Calculated properties

C7H6CuMo2N4O7 [P-1], (102) surface, ending in O (out of OH) over O, O, H (out of OH) and MoC3OH3; r²SCAN+rVV10; surface energy: 0.23 J/m²
orthorhombic Ru$_{5}$Sc$_{6}$Si (001) surface [Cmmm], terminated by a half layer of Ru$_{2}$Si over 3 Sc; r2SCAN; surface energy: 1.84 J/m²
hexagonal GaMnLa$_{3}$S$_{7}$ (10$\bar{1}$0) surface [P6$_{3}$], terminated by a half layer of Mn over S; r2SCAN; surface energy: 0.76 J/m²
tetragonal Sn$_{2}$Ni$_{2}$La (001) surface [I4/mmm], terminated by a half layer of La over Sn; r2SCAN; surface energy: 0.99 J/m²
GaCrSnO6 [P42nm], (110) surface, ending in O over 2 O; r2SCAN; surface energy: 0.72 J/m²
orthorhombic GaY$_{3}$S (130) surface [Cmcm], terminated by YGa over 2 Y; r²SCAN+rVV10; surface energy: 1.07 J/m²
triclinic Pb$_{2}$HF$_{10}$P (10$\bar{1}$) surface [P$\bar{1}$], terminated by 2 F over F; r²SCAN+rVV10; surface energy: 0.31 J/m²
Sc3Hf2Si4 [P41212], (100) surface, ending in 2 Si over Sc; r2SCAN; surface energy: 1.84 J/m²
tetragonal ordered W$_{0.5}$Mo$_{0.5}$ (001) surface [P4/nmm], terminated by a half layer of Mo over WMo; r2SCAN; surface energy: 3.50 J/m²
tetragonal DyPS4 [I4_1/acd, No. 142], (101) face, terminated by 3 S, with Dy2S2 beneath; r2SCAN; surface energy: 0.27 J/m²
orthoferrite YFeO$_{3}$ (121) surface, terminated by O over 2 O, O and O; r²SCAN+U; surface energy: 1.35 J/m²
orthorhombic LaP$_{3}$O$_{9}$ (lanthanum metaphosphate) [C222$_{1}$], (010) slab, terminated by 2 O over 2 P; r2SCAN; surface energy: 0.68 J/m²